Simulation summary

## CSe2 in Pa-3, at 1.5 GPa
rVV10 results
frequency of the lowest Γ-point optical mode (negative values denote imaginary frequencies): 32.30 cm^-1

## Cu6Ge in R-3m, at 6 GPa
mBEEF results
average DOS within approximately ±0.2 eV of the Fermi level: 0.271 states/eV per atom

## orthorhombic Au₂Cs₂HfSe₄ in C222, lattice parameters set to Cs₂Ag₂HfSe₄ values
HSE06 results
theoretical band gap: 1.8 eV

## hexagonal ordered Hf₀.₅Zr₀.₅CuGa in P-6m2, uniaxially strained by -1% along [0001]
BEEF-vdW results
average DOS within approximately ±0.4 eV of the Fermi level: 0.683 states/eV per atom
E(ε) − E(0): 0.355 meV/atom
stress along the uniaxial loading direction (positive for tension): -0.860 GPa